First-principles data

We ran r2SCAN with HSE06's shift on amorphous SiBCH (atomic ratio Si:B:C:H = 12:10:46:32, ρ = 2.359 g/cm³) (remark: a learned potential made the glass; this method failed a lab check: refractive index) and found that its n (λ = 633 nm) is 2.678.
We ran r2SCAN+rVV10 on amorphous Zr0.65Ti0.21La0.14O1.93 (remark: a learned potential made the glass) and found that its density is 5.372 g/cm^3, its modulus of elasticity is 122 GPa, its ⟨CN_cation⟩ is 6.52, its bond length (mean) is 2.170 Å and its formation energy is -3.62 eV per atom.
When amorphous SnZnInOx (Sn:Zn:In = 71:15:14) is calculated with r2SCAN (remark: a learned potential made the glass), the static dielectric constant is 14.0.
When amorphous Se0.42As0.34Ga0.24 is calculated with r2SCAN (remark: a learned potential made the glass), the static dielectric constant is 13.9.